Al1 Ga2 Ge2 Pd1 Sc3 (space group Amm2) by r2SCAN meta-GGA → 4p orbital population per Ge atom (occupied states) 3.1, DOS-weighted average of E − EF over occupied Ge 4p states -3.58 eV